Calculated properties

| formula | symmetry | method | computed E$_{gap}$ [eV] |
|---|---|---|---|
| AlAsO$_4$ | Cmmm | an optimally tuned hybrid with spin-orbit coupling | 4.5 |
| CoNaO$_2$ | P6$_3$/mmc | r2SCAN+U | 2.7 |
| HgLu$_2$O$_2$Cl$_4$ | P$\bar{3}$m1 | hybrid DFT (HSE06) | 3.9 |
| GeBrF | P2$_1$2$_1$2$_1$ | hybrid DFT (HSE06) | 3.9 |
| ordered GaSb$_{0.2}$P$_{0.8}$ | Imm2 | hybrid DFT (HSE06) | 1.3 |
| Ba$_2$SbCl | R$\bar{3}$m | G0W0 with spin-orbit coupling | 1.7 |
| Na$_7$S$_2$Cl$_3$ | P3m1 | hybrid DFT (HSE06) | 3.7 |
| CuKS | Pnma | r2SCAN+rVV10 | 1.9 |